Relaxed structures from a DFT study of these cases:
- a 2-atom Re cluster on hydroxylated α-Al2O3(0001), with 15.3 bridging OH per nm²
- a single Re adatom on hydroxylated α-Al2O3(0001), with 15.3 bridging OH per nm²
- a 3-atom Re cluster on hydroxylated α-Al2O3(0001), with 15.3 bridging OH per nm²
- a 4-atom Re cluster on hydroxylated α-Al2O3(0001), with 15.3 bridging OH per nm²
- a 5-atom Re cluster on hydroxylated α-Al2O3(0001), with 15.3 bridging OH per nm²
- a 6-atom Re cluster on hydroxylated α-Al2O3(0001), with 15.3 bridging OH per nm²

They can include metastable forms and reference structures, such as a clean host or a free molecule. Learned potentials proposed many of the starting structures, and made any amorphous part.

A slab (Al49H21O84Re, net moment 5 μB), relaxed in r2SCAN+rVV10 with the first 35 atoms held:
155
Lattice="12.5758 0 0 -6.2879 10.891 0 0 0 26" pbc="T T F"
Al 0.001 0 2
Al 8.085 1.556 2
Al 3.594 3.112 2
Al -0.897 4.668 2
Al 7.187 6.224 2
Al 2.696 7.78 2
Al -1.796 9.336 2
O 11.002 0.59 2.137
O 1.299 1.069 2.137
O 3.871 1.453 2.137
O 6.511 2.146 2.137
O 9.383 2.625 2.137
O -0.621 3.009 2.137
O 2.019 3.702 2.137
O 4.892 4.181 2.137
O 7.464 4.565 2.137
O -2.472 5.258 2.137
O 0.401 5.737 2.137
O 2.972 6.121 2.137
O 5.612 6.814 2.137
O -4.091 7.293 2.137
O -1.519 7.677 2.137
O 1.121 8.369 2.137
O 3.994 8.848 2.137
O 6.565 9.233 2.137
O -3.37 9.925 2.137
O -0.498 10.404 2.137
O 2.074 10.788 2.137
Al 5.39 1.038 3.002
Al 0.899 2.594 3.002
Al 8.984 4.149 3.002
Al 4.492 5.705 3.002
Al 0.001 7.261 3.002
Al -4.49 8.817 3.002
Al 3.594 10.373 3.002
Al 2.695 0.52 3.282
Al 10.78 2.075 3.281
Al 6.289 3.63 3.281
Al 1.797 5.186 3.282
Al -2.692 6.743 3.28
Al 5.389 8.299 3.28
Al 0.898 9.854 3.28
O 4.275 0.065 4.281
O 6.788 0.56 4.277
O 9.597 0.933 4.278
O -0.215 1.621 4.28
O 2.298 2.115 4.279
O 5.106 2.49 4.279
O 7.869 3.178 4.28
O 10.382 3.671 4.278
O 0.616 4.044 4.279
O 3.378 4.733 4.282
O 5.89 5.229 4.28
O 8.701 5.601 4.278
O -1.114 6.288 4.28
O 1.4 6.782 4.277
O 4.21 7.156 4.282
O 6.969 7.844 4.281
O -3.094 8.338 4.279
O -0.284 8.711 4.278
O 2.478 9.401 4.278
O 4.993 9.894 4.278
O -4.776 10.266 4.281
Al 7.19 6.223 5.14
Al 2.694 7.779 5.149
Al 0 0.001 5.153
Al 8.084 1.555 5.151
Al 3.594 3.11 5.154
Al -0.895 4.665 5.153
Al -1.794 9.333 5.153
Al 5.387 1.037 5.612
Al 0.897 2.593 5.614
Al 8.986 4.146 5.61
Al 4.488 5.707 5.615
Al -0.003 7.26 5.613
Al -4.491 8.819 5.609
Al 3.588 10.378 5.609
O 8.358 0.121 6.461
O 11.188 0.478 6.463
O 1.114 0.96 6.468
O 3.871 1.678 6.465
O 6.693 2.033 6.467
O 9.197 2.518 6.465
O -0.622 3.231 6.464
O 2.205 3.589 6.469
O 4.708 4.08 6.47
O 7.459 4.785 6.455
O -2.287 5.145 6.465
O 0.216 5.63 6.466
O 2.972 6.345 6.466
O 5.798 6.707 6.485
O 8.298 7.186 6.468
O -1.522 7.899 6.463
O 1.304 8.256 6.465
O 3.801 8.744 6.455
O 6.563 9.446 6.471
O -3.187 9.812 6.467
O -0.685 10.298 6.465
Al 2.7 0.517 7.392
Al 10.782 2.072 7.391
Al 6.287 3.623 7.387
Al 1.798 5.184 7.394
Al -2.683 6.739 7.394
Al 5.367 8.308 7.375
Al 0.899 9.852 7.389
Al 12.557 0.021 7.729
Al 8.063 1.574 7.723
Al 3.571 3.132 7.727
Al -0.918 4.686 7.725
Al 7.184 6.218 7.696
Al 2.668 7.797 7.72
Al -1.816 9.355 7.725
O 6.934 0.445 8.605
O 9.603 1.099 8.567
O -0.424 1.538 8.629
O 2.444 1.997 8.607
O 5.115 2.667 8.572
O 7.662 3.1 8.621
O -2.048 3.555 8.604
H 8.422 3.706 8.645
O 0.622 4.209 8.568
O 3.168 4.652 8.63
O 6.061 5.125 8.628
O 8.715 5.763 8.559
O -1.318 6.209 8.624
O 1.55 6.667 8.61
O 4.219 7.342 8.579
O 6.824 7.778 8.639
O -2.953 8.225 8.6
H 7.574 8.409 8.576
O -0.276 8.877 8.565
O 2.271 9.321 8.619
O 5.131 9.778 8.58
H 3.02 9.941 8.639
O -4.766 10.425 8.566
O -2.219 10.875 8.627
H 4.824 0.596 8.656
H 0.326 2.155 8.658
H 3.917 5.269 8.672
H -0.566 6.824 8.654
H 7.306 0.169 9.446
H 2.814 1.721 9.449
H -1.681 3.285 9.449
H 6.481 4.805 9.433
H 9.771 1.341 9.478
H 5.275 2.92 9.481
H 0.791 4.453 9.478
H 8.852 5.976 9.486
H 1.926 6.397 9.451
H 4.314 7.655 9.488
H -2.62 7.954 9.459
H -0.104 9.106 9.478
H 5.357 9.557 9.493
H -4.604 10.648 9.483
Re 6.561 7.5 10.929

A slab (Al49H21O84Re, net moment 5 μB), relaxed in r2SCAN+rVV10 with the first 35 atoms held:
155
Lattice="12.5758 0 0 -6.2879 10.891 0 0 0 26" pbc="T T F"
Al 0.001 0 2
Al 8.085 1.556 2
Al 3.594 3.112 2
Al -0.897 4.668 2
Al 7.187 6.224 2
Al 2.696 7.78 2
Al -1.796 9.336 2
O 11.002 0.59 2.137
O 1.299 1.069 2.137
O 3.871 1.453 2.137
O 6.511 2.146 2.137
O 9.383 2.625 2.137
O -0.621 3.009 2.137
O 2.019 3.702 2.137
O 4.892 4.181 2.137
O 7.464 4.565 2.137
O -2.472 5.258 2.137
O 0.401 5.737 2.137
O 2.972 6.121 2.137
O 5.612 6.814 2.137
O -4.091 7.293 2.137
O -1.519 7.677 2.137
O 1.121 8.369 2.137
O 3.994 8.848 2.137
O 6.565 9.233 2.137
O -3.37 9.925 2.137
O -0.498 10.404 2.137
O 2.074 10.788 2.137
Al 5.39 1.038 3.002
Al 0.899 2.594 3.002
Al 8.984 4.149 3.002
Al 4.492 5.705 3.002
Al 0.001 7.261 3.002
Al -4.49 8.817 3.002
Al 3.594 10.373 3.002
Al 2.696 0.519 3.28
Al 10.78 2.074 3.28
Al 6.289 3.63 3.281
Al 1.799 5.187 3.279
Al -2.695 6.743 3.279
Al 5.39 8.299 3.28
Al 0.899 9.855 3.281
O 4.276 0.066 4.279
O 6.789 0.559 4.279
O 9.597 0.934 4.279
O -0.216 1.622 4.279
O 2.298 2.115 4.277
O 5.107 2.488 4.278
O 7.87 3.178 4.282
O 10.381 3.673 4.28
O 0.616 4.045 4.277
O 3.378 4.732 4.28
O 5.891 5.226 4.277
O 8.701 5.6 4.281
O -1.115 6.288 4.281
O 1.398 6.782 4.279
O 4.207 7.155 4.278
O 6.97 7.845 4.278
O -3.092 8.338 4.278
O -0.285 8.71 4.28
O 2.478 9.4 4.28
O 4.991 9.895 4.277
O -4.776 10.268 4.277
Al -0.894 4.667 5.141
Al 7.185 6.223 5.149
Al 0 -0.001 5.152
Al 8.086 1.555 5.154
Al 3.596 3.11 5.153
Al 2.697 7.778 5.153
Al -1.797 9.336 5.153
Al 5.389 1.037 5.613
Al 0.901 2.591 5.609
Al 8.98 4.151 5.614
Al 4.488 5.704 5.612
Al 0 7.263 5.608
Al -4.496 8.822 5.608
Al 3.59 10.372 5.612
O 8.361 0.122 6.465
O 11.185 0.477 6.467
O 1.112 0.963 6.464
O 3.87 1.675 6.463
O 6.696 2.034 6.469
O 9.199 2.523 6.469
O -0.626 3.23 6.455
O 2.205 3.589 6.465
O 4.707 4.074 6.465
O 7.464 4.789 6.466
O -2.286 5.151 6.483
O 0.213 5.63 6.468
O 2.969 6.344 6.463
O 5.795 6.7 6.465
O 8.292 7.188 6.456
O -1.521 7.89 6.471
O 1.305 8.256 6.467
O 3.806 8.742 6.465
O 6.562 9.457 6.461
O -3.184 9.813 6.462
O -0.684 10.294 6.467
Al 2.697 0.516 7.39
Al 10.778 2.068 7.389
Al 6.29 3.628 7.394
Al 1.808 5.183 7.394
Al -2.717 6.752 7.375
Al 5.39 8.296 7.39
Al 0.902 9.852 7.392
Al 12.554 0.018 7.723
Al 8.062 1.575 7.727
Al 3.574 3.13 7.724
Al -0.901 4.662 7.696
Al 7.16 6.241 7.72
Al 2.675 7.798 7.725
Al -1.816 9.356 7.727
O 6.935 0.44 8.607
O 9.605 1.11 8.572
O -0.423 1.543 8.621
O 2.444 1.999 8.605
H 0.334 2.152 8.648
O 5.114 2.654 8.569
O 7.66 3.096 8.63
O -2.028 3.57 8.624
O 0.63 4.207 8.557
O 3.173 4.653 8.624
O 6.042 5.111 8.61
O 8.712 5.786 8.579
O -1.26 6.222 8.636
O 1.537 6.669 8.599
H -0.51 6.852 8.565
O 4.215 7.321 8.566
O 6.763 7.765 8.62
O -2.953 8.223 8.581
H 7.512 8.384 8.64
O -0.275 8.869 8.566
O 2.272 9.319 8.627
O 5.138 9.779 8.605
O -4.769 10.435 8.567
O -2.221 10.874 8.628
H 4.819 0.599 8.658
H 8.411 3.712 8.67
H 3.924 5.269 8.655
H 3.027 9.931 8.657
H 7.307 0.163 9.447
H 2.819 1.726 9.445
H -1.623 3.262 9.441
H 6.423 4.838 9.448
H 5.515 9.502 9.444
H 9.767 1.36 9.481
H 5.278 2.905 9.477
H 0.773 4.413 9.484
H 8.804 6.103 9.487
H 1.871 6.398 9.458
H 4.382 7.559 9.477
H -2.715 8.006 9.493
H -0.117 9.095 9.483
H -4.605 10.685 9.476
Re -1.479 5.987 10.934

A slab (Al49H21O84Re, net moment 5 μB), relaxed in PBEsol with the first 35 atoms held:
155
Lattice="12.5758 0 0 -6.2879 10.891 0 0 0 26" pbc="T T F"
Al 0.001 0 2
Al 8.085 1.556 2
Al 3.594 3.112 2
Al -0.897 4.668 2
Al 7.187 6.224 2
Al 2.696 7.78 2
Al -1.796 9.336 2
O 11.002 0.59 2.137
O 1.299 1.069 2.137
O 3.871 1.453 2.137
O 6.511 2.146 2.137
O 9.383 2.625 2.137
O -0.621 3.009 2.137
O 2.019 3.702 2.137
O 4.892 4.181 2.137
O 7.464 4.565 2.137
O -2.472 5.258 2.137
O 0.401 5.737 2.137
O 2.972 6.121 2.137
O 5.612 6.814 2.137
O -4.091 7.293 2.137
O -1.519 7.677 2.137
O 1.121 8.369 2.137
O 3.994 8.848 2.137
O 6.565 9.233 2.137
O -3.37 9.925 2.137
O -0.498 10.404 2.137
O 2.074 10.788 2.137
Al 5.39 1.038 3.002
Al 0.899 2.594 3.002
Al 8.984 4.149 3.002
Al 4.492 5.705 3.002
Al 0.001 7.261 3.002
Al -4.49 8.817 3.002
Al 3.594 10.373 3.002
Al 2.695 0.52 3.294
Al 10.78 2.075 3.293
Al 6.288 3.63 3.293
Al 1.797 5.186 3.294
Al -2.692 6.743 3.292
Al 5.389 8.299 3.292
Al 0.898 9.854 3.292
O 4.273 0.067 4.29
O 6.786 0.558 4.287
O 9.599 0.933 4.287
O -0.217 1.623 4.29
O 2.296 2.112 4.289
O 5.108 2.49 4.288
O 7.867 3.18 4.29
O 10.381 3.669 4.287
O 0.618 4.044 4.288
O 3.377 4.735 4.291
O 5.889 5.227 4.29
O 8.703 5.601 4.287
O -1.116 6.29 4.29
O 1.398 6.78 4.287
O 4.212 7.156 4.291
O 6.968 7.847 4.291
O -3.095 8.336 4.288
O -0.282 8.711 4.287
O 2.476 9.403 4.287
O 4.991 9.892 4.288
O -4.774 10.266 4.29
Al 0 0 5.167
Al 8.084 1.555 5.165
Al 3.594 3.111 5.167
Al -0.894 4.665 5.167
Al 7.19 6.222 5.152
Al 2.693 7.778 5.163
Al -1.794 9.333 5.166
Al 5.386 1.037 5.625
Al 0.896 2.592 5.627
Al 8.985 4.146 5.623
Al 4.488 5.707 5.627
Al -0.004 7.26 5.625
Al -4.492 8.819 5.621
Al 3.587 10.378 5.621
O 8.357 0.123 6.479
O 11.188 0.477 6.483
O 1.112 0.958 6.487
O 3.87 1.679 6.483
O 6.693 2.034 6.486
O 9.197 2.518 6.483
O -0.623 3.232 6.481
O 2.204 3.589 6.488
O 4.708 4.079 6.489
O 7.457 4.786 6.473
O -2.288 5.145 6.487
O 0.215 5.63 6.484
O 2.971 6.346 6.484
O 5.801 6.708 6.502
O 8.298 7.186 6.487
O -1.523 7.901 6.481
O 1.303 8.255 6.485
O 3.798 8.743 6.473
O 6.562 9.446 6.489
O -3.186 9.813 6.486
O -0.685 10.298 6.483
Al 2.699 0.517 7.413
Al 10.781 2.072 7.412
Al 6.286 3.623 7.411
Al 1.798 5.184 7.414
Al -2.683 6.74 7.418
Al 5.363 8.309 7.393
Al 0.899 9.852 7.409
Al 7.184 6.217 7.72
Al 12.554 0.02 7.758
Al 8.06 1.576 7.751
Al 3.568 3.133 7.755
Al -0.92 4.688 7.753
Al 2.667 7.798 7.752
Al -1.817 9.357 7.752
O 6.928 0.44 8.641
O 9.605 1.085 8.595
O 2.438 1.991 8.642
O 5.115 2.652 8.603
O 10.522 3.55 8.64
O 0.624 4.194 8.597
O 8.715 5.749 8.592
O 1.544 6.662 8.647
O 4.226 7.324 8.602
O -2.962 8.225 8.633
H 7.596 8.437 8.602
O -0.274 8.861 8.594
O 5.12 9.774 8.614
O -4.763 10.405 8.591
H 4.842 0.613 8.677
O -0.42 1.548 8.661
H 0.344 2.173 8.677
O 7.665 3.109 8.653
H 8.436 3.726 8.669
O 3.171 4.661 8.662
O 6.051 5.126 8.661
H 3.933 5.288 8.688
O -1.314 6.219 8.656
H -0.55 6.845 8.674
O 6.836 7.789 8.67
O 2.274 9.332 8.651
H 3.041 9.955 8.659
O -2.214 10.884 8.659
H 7.357 0.128 9.454
H 9.774 1.363 9.506
H 2.862 1.677 9.459
H 5.277 2.945 9.511
H -1.63 3.244 9.459
H 0.794 4.477 9.506
H 6.505 4.797 9.458
H 8.83 6.01 9.522
H 1.977 6.355 9.462
H 4.358 7.632 9.525
H -2.585 7.926 9.477
H -0.102 9.131 9.506
H 5.384 9.51 9.522
H -4.604 10.648 9.514
Re 6.535 7.54 10.904

A slab (Al49H21O84Re, net moment 5 μB), relaxed in rev-vdW-DF2 with the first 35 atoms held:
155
Lattice="12.5758 0 0 -6.2879 10.891 0 0 0 26" pbc="T T F"
Al 0.001 0 2
Al 8.085 1.556 2
Al 3.594 3.112 2
Al -0.897 4.668 2
Al 7.187 6.224 2
Al 2.696 7.78 2
Al -1.796 9.336 2
O 11.002 0.59 2.137
O 1.299 1.069 2.137
O 3.871 1.453 2.137
O 6.511 2.146 2.137
O 9.383 2.625 2.137
O -0.621 3.009 2.137
O 2.019 3.702 2.137
O 4.892 4.181 2.137
O 7.464 4.565 2.137
O -2.472 5.258 2.137
O 0.401 5.737 2.137
O 2.972 6.121 2.137
O 5.612 6.814 2.137
O -4.091 7.293 2.137
O -1.519 7.677 2.137
O 1.121 8.369 2.137
O 3.994 8.848 2.137
O 6.565 9.233 2.137
O -3.37 9.925 2.137
O -0.498 10.404 2.137
O 2.074 10.788 2.137
Al 5.39 1.038 3.002
Al 0.899 2.594 3.002
Al 8.984 4.149 3.002
Al 4.492 5.705 3.002
Al 0.001 7.261 3.002
Al -4.49 8.817 3.002
Al 3.594 10.373 3.002
Al 2.695 0.519 3.302
Al 10.78 2.075 3.301
Al 6.289 3.63 3.301
Al 1.797 5.187 3.302
Al -2.693 6.743 3.3
Al 5.389 8.299 3.3
Al 0.898 9.854 3.3
O 4.273 0.066 4.3
O 6.788 0.557 4.296
O 9.599 0.934 4.297
O -0.217 1.622 4.299
O 2.298 2.112 4.298
O 5.108 2.491 4.298
O 7.867 3.178 4.3
O 10.382 3.669 4.297
O 0.617 4.045 4.298
O 3.376 4.734 4.301
O 5.891 5.227 4.299
O 8.702 5.602 4.297
O -1.116 6.289 4.3
O 1.399 6.78 4.297
O 4.212 7.157 4.301
O 6.968 7.845 4.301
O -3.093 8.335 4.298
O -0.282 8.713 4.297
O 2.476 9.402 4.297
O 4.993 9.892 4.297
O -4.775 10.268 4.3
Al -0.001 0 5.181
Al 8.084 1.555 5.18
Al 3.594 3.11 5.181
Al -0.895 4.665 5.181
Al 7.19 6.222 5.169
Al 2.694 7.779 5.177
Al -1.794 9.333 5.18
Al 5.386 1.037 5.641
Al 0.897 2.592 5.643
Al 8.985 4.146 5.639
Al 4.488 5.707 5.644
Al -0.003 7.26 5.641
Al -4.492 8.819 5.638
Al 3.588 10.377 5.638
O 8.357 0.12 6.501
O 11.188 0.479 6.502
O 1.115 0.959 6.506
O 3.869 1.677 6.504
O 6.692 2.035 6.506
O 9.199 2.518 6.504
O -0.623 3.23 6.503
O 2.204 3.591 6.508
O 4.709 4.078 6.508
O 7.458 4.785 6.495
O -2.288 5.146 6.505
O 0.218 5.63 6.505
O 2.97 6.344 6.505
O 5.798 6.709 6.522
O 8.299 7.186 6.509
O -1.523 7.898 6.502
O 1.303 8.257 6.505
O 3.802 8.743 6.495
O 6.561 9.445 6.51
O -3.187 9.814 6.506
O -0.682 10.297 6.504
Al 2.7 0.517 7.44
Al 10.782 2.072 7.439
Al 6.287 3.624 7.437
Al 1.799 5.184 7.441
Al -2.683 6.739 7.443
Al 5.368 8.307 7.425
Al 0.9 9.852 7.437
Al 12.556 0.021 7.781
Al 8.062 1.575 7.777
Al 3.57 3.132 7.781
Al -0.919 4.687 7.779
Al 7.181 6.22 7.752
Al 2.668 7.797 7.775
Al -1.816 9.356 7.778
O 9.605 1.085 8.626
O 5.115 2.651 8.631
O 0.624 4.195 8.627
O 8.716 5.749 8.618
O 4.223 7.324 8.634
H 7.59 8.424 8.639
O -0.274 8.862 8.624
O 5.121 9.78 8.643
O -4.763 10.409 8.621
O 6.923 0.445 8.666
H 4.839 0.609 8.719
O -0.419 1.545 8.691
O 2.433 1.997 8.668
H 0.342 2.168 8.72
O 7.666 3.105 8.684
O 10.517 3.556 8.666
H 8.434 3.721 8.71
O 3.174 4.658 8.692
O 6.042 5.125 8.679
H 3.934 5.281 8.731
O -1.314 6.215 8.688
O 1.538 6.668 8.672
H -0.552 6.837 8.717
O 6.83 7.784 8.707
O -2.964 8.227 8.659
O 2.277 9.327 8.683
H 3.037 9.952 8.702
O -2.213 10.881 8.689
H 7.308 0.162 9.511
H 9.773 1.338 9.544
H 2.814 1.712 9.513
H 5.277 2.916 9.547
H -1.678 3.278 9.514
H 0.794 4.45 9.544
H 6.454 4.817 9.505
H 1.929 6.388 9.516
H -2.621 7.954 9.525
H -0.104 9.105 9.544
H -4.605 10.633 9.549
H 8.856 5.973 9.551
H 4.33 7.622 9.558
H 5.375 9.555 9.56
Re 6.585 7.574 11.032

A slab (Al49H21O84Re2), relaxed in r2SCAN+rVV10 with the first 35 atoms held:
156
Lattice="12.5758 0 0 -6.2879 10.891 0 0 0 26" pbc="T T F"
Al 0.001 0 2
Al 8.085 1.556 2
Al 3.594 3.112 2
Al -0.897 4.668 2
Al 7.187 6.224 2
Al 2.696 7.78 2
Al -1.796 9.336 2
O 11.002 0.59 2.137
O 1.299 1.069 2.137
O 3.871 1.453 2.137
O 6.511 2.146 2.137
O 9.383 2.625 2.137
O -0.621 3.009 2.137
O 2.019 3.702 2.137
O 4.892 4.181 2.137
O 7.464 4.565 2.137
O -2.472 5.258 2.137
O 0.401 5.737 2.137
O 2.972 6.121 2.137
O 5.612 6.814 2.137
O -4.091 7.293 2.137
O -1.519 7.677 2.137
O 1.121 8.369 2.137
O 3.994 8.848 2.137
O 6.565 9.233 2.137
O -3.37 9.925 2.137
O -0.498 10.404 2.137
O 2.074 10.788 2.137
Al 5.39 1.038 3.002
Al 0.899 2.594 3.002
Al 8.984 4.149 3.002
Al 4.492 5.705 3.002
Al 0.001 7.261 3.002
Al -4.49 8.817 3.002
Al 3.594 10.373 3.002
Al 2.695 0.517 3.28
Al 10.78 2.074 3.281
Al 6.292 3.631 3.278
Al 1.796 5.188 3.278
Al -2.695 6.743 3.28
Al 5.39 8.299 3.281
Al 0.899 9.854 3.28
O 4.276 0.067 4.28
O 6.789 0.559 4.278
O 9.6 0.931 4.279
O -0.214 1.622 4.283
O 2.297 2.118 4.281
O 5.109 2.489 4.277
O 7.869 3.177 4.28
O 10.382 3.67 4.277
O 0.618 4.044 4.283
O 3.376 4.732 4.28
O 5.889 5.225 4.278
O 8.699 5.599 4.278
O -1.116 6.29 4.277
O 1.399 6.782 4.277
O 4.206 7.153 4.28
O 6.97 7.846 4.28
O -3.094 8.339 4.278
O -0.284 8.713 4.278
O 2.48 9.401 4.28
O 4.992 9.893 4.28
O -4.775 10.269 4.28
Al 3.599 3.112 5.133
Al -0.902 4.668 5.147
Al 8.09 1.553 5.154
Al 7.189 6.223 5.153
Al 2.694 7.779 5.153
Al -1.798 9.334 5.152
Al -6.287 10.889 5.157
Al 5.396 1.032 5.609
Al 0.895 2.595 5.615
Al 8.979 4.148 5.613
Al 4.494 5.709 5.607
Al -0.007 7.27 5.607
Al -4.496 8.816 5.614
Al 3.593 10.37 5.616
O 8.36 0.119 6.462
O 11.189 0.477 6.469
O 1.117 0.97 6.472
O 3.864 1.671 6.452
O 6.697 2.033 6.465
O 9.2 2.518 6.465
O -0.621 3.234 6.466
O 2.208 3.596 6.492
O 4.703 4.073 6.467
O 7.46 4.788 6.462
O -2.289 5.143 6.464
O 0.203 5.634 6.45
O 2.966 6.326 6.464
O 5.799 6.703 6.462
O 8.3 7.185 6.464
O -1.525 7.901 6.46
O 1.308 8.256 6.46
O 3.808 8.733 6.466
O 6.565 9.458 6.468
O -3.189 9.813 6.468
O -0.684 10.296 6.464
Al 2.692 0.509 7.387
Al 10.781 2.071 7.397
Al 6.306 3.629 7.398
Al 1.762 5.204 7.359
Al -2.695 6.74 7.391
Al 5.393 8.294 7.405
Al 0.902 9.85 7.392
Al 12.552 0.017 7.733
Al 8.066 1.573 7.726
Al 3.604 3.093 7.679
Al -0.927 4.682 7.718
Al 7.168 6.244 7.725
Al 2.678 7.8 7.728
Al -1.817 9.352 7.725
O 4.217 7.303 8.55
O 6.933 0.443 8.602
H 4.835 0.591 8.644
O 9.605 1.098 8.569
O -0.427 1.538 8.632
O 2.482 2.031 8.647
O 5.127 2.653 8.557
O 7.665 3.097 8.623
O -2.042 3.554 8.611
O 0.631 4.235 8.579
O 3.257 4.665 8.643
O 6.02 5.118 8.586
H 4 5.314 8.571
O 8.707 5.764 8.564
O -1.32 6.207 8.618
O 1.549 6.66 8.58
H -0.572 6.828 8.64
O 6.767 7.761 8.628
O -2.947 8.223 8.604
O -0.277 8.876 8.565
O 2.268 9.317 8.625
O 5.134 9.774 8.604
O -4.764 10.458 8.578
O -2.218 10.882 8.619
H 0.319 2.157 8.687
H 8.416 3.714 8.661
H 7.521 8.374 8.663
H 3.023 9.929 8.662
H 7.297 0.173 9.449
H 2.91 1.672 9.433
H -2.58 7.951 9.449
H 9.773 1.339 9.48
H 5.266 2.863 9.485
H -1.664 3.286 9.453
H 0.703 4.581 9.484
H 6.29 4.882 9.477
H 8.871 5.992 9.479
H 1.799 6.475 9.498
H 4.339 7.396 9.499
H -0.1 9.102 9.478
H 5.463 9.489 9.46
H -4.617 10.713 9.489
Re 2.901 4.377 10.715
Re 3.321 5.94 12.065

A slab (Al49H21O84Re2), relaxed in r2SCAN+rVV10 with the first 35 atoms held:
156
Lattice="12.5758 0 0 -6.2879 10.891 0 0 0 26" pbc="T T F"
Al 0.001 0 2
Al 8.085 1.556 2
Al 3.594 3.112 2
Al -0.897 4.668 2
Al 7.187 6.224 2
Al 2.696 7.78 2
Al -1.796 9.336 2
O 11.002 0.59 2.137
O 1.299 1.069 2.137
O 3.871 1.453 2.137
O 6.511 2.146 2.137
O 9.383 2.625 2.137
O -0.621 3.009 2.137
O 2.019 3.702 2.137
O 4.892 4.181 2.137
O 7.464 4.565 2.137
O -2.472 5.258 2.137
O 0.401 5.737 2.137
O 2.972 6.121 2.137
O 5.612 6.814 2.137
O -4.091 7.293 2.137
O -1.519 7.677 2.137
O 1.121 8.369 2.137
O 3.994 8.848 2.137
O 6.565 9.233 2.137
O -3.37 9.925 2.137
O -0.498 10.404 2.137
O 2.074 10.788 2.137
Al 5.39 1.038 3.002
Al 0.899 2.594 3.002
Al 8.984 4.149 3.002
Al 4.492 5.705 3.002
Al 0.001 7.261 3.002
Al -4.49 8.817 3.002
Al 3.594 10.373 3.002
Al 2.696 0.52 3.281
Al 10.781 2.075 3.28
Al 6.288 3.629 3.28
Al 1.797 5.186 3.281
Al -2.691 6.743 3.278
Al 5.389 8.3 3.278
Al 0.898 9.854 3.28
O 4.275 0.067 4.28
O 6.787 0.56 4.278
O 9.597 0.933 4.278
O -0.215 1.622 4.28
O 2.297 2.114 4.28
O 5.106 2.49 4.28
O 7.869 3.179 4.28
O 10.382 3.67 4.278
O 0.617 4.043 4.279
O 3.379 4.734 4.284
O 5.89 5.23 4.281
O 8.702 5.6 4.277
O -1.113 6.288 4.28
O 1.399 6.781 4.277
O 4.211 7.156 4.283
O 6.969 7.844 4.28
O -3.094 8.336 4.278
O -0.284 8.711 4.278
O 2.477 9.402 4.277
O 4.992 9.894 4.277
O -4.777 10.265 4.28
Al 7.192 6.223 5.133
Al 2.692 7.779 5.147
Al -0.001 0.001 5.153
Al 8.083 1.555 5.152
Al 3.594 3.11 5.157
Al -0.893 4.665 5.154
Al -1.794 9.334 5.153
Al 5.385 1.036 5.614
Al 0.898 2.59 5.616
Al 8.989 4.144 5.609
Al 4.488 5.706 5.615
Al -0.004 7.259 5.613
Al -4.489 8.821 5.607
Al 3.587 10.382 5.607
O 8.356 0.122 6.46
O 11.189 0.477 6.46
O 1.113 0.954 6.466
O 3.87 1.678 6.468
O 6.692 2.034 6.468
O 9.197 2.517 6.464
O -0.622 3.231 6.462
O 2.206 3.589 6.47
O 4.709 4.081 6.472
O 7.457 4.783 6.451
O -2.286 5.145 6.465
O 0.218 5.629 6.465
O 2.973 6.346 6.468
O 5.8 6.707 6.492
O 8.296 7.184 6.467
O -1.523 7.899 6.462
O 1.304 8.255 6.464
O 3.796 8.746 6.45
O 6.559 9.438 6.463
O -3.183 9.814 6.461
O -0.683 10.296 6.463
Al 2.698 0.514 7.404
Al 10.784 2.071 7.392
Al 6.285 3.621 7.387
Al 1.799 5.182 7.397
Al -2.677 6.74 7.399
Al 5.355 8.316 7.358
Al 0.898 9.852 7.392
Al 12.56 0.02 7.729
Al 8.064 1.573 7.724
Al 3.569 3.127 7.734
Al -0.917 4.685 7.726
Al 7.197 6.204 7.678
Al 2.666 7.794 7.717
Al -1.815 9.355 7.724
O -4.765 10.415 8.548
O 6.934 0.444 8.604
O 9.604 1.097 8.565
O -0.427 1.537 8.625
O 2.439 1.994 8.603
O 5.117 2.678 8.578
O 7.662 3.103 8.618
O -2.05 3.555 8.602
H 8.428 3.704 8.644
O 0.622 4.21 8.569
O 3.166 4.649 8.632
O 6.075 5.143 8.646
O 8.72 5.764 8.557
O -1.317 6.208 8.623
O 1.552 6.665 8.611
O 4.224 7.35 8.583
O 6.85 7.778 8.64
O -2.964 8.23 8.585
H 7.594 8.426 8.567
O -0.276 8.875 8.564
O 2.273 9.319 8.618
O 5.141 9.772 8.579
H 3.021 9.941 8.639
O -2.216 10.872 8.627
H 4.825 0.594 8.663
H 0.328 2.15 8.663
H 3.913 5.266 8.688
H -0.568 6.826 8.661
H 7.299 0.173 9.45
H -1.685 3.285 9.448
H 6.502 4.786 9.433
H 9.779 1.326 9.478
H 2.763 1.708 9.46
H 5.264 2.934 9.489
H 0.789 4.453 9.48
H 8.854 5.975 9.485
H 1.931 6.397 9.452
H 4.285 7.714 9.482
H -2.7 7.998 9.478
H -0.112 9.103 9.479
H 5.389 9.58 9.497
H -4.636 10.492 9.499
Re 6.495 7.497 10.711
Re 7.061 9.008 12.069
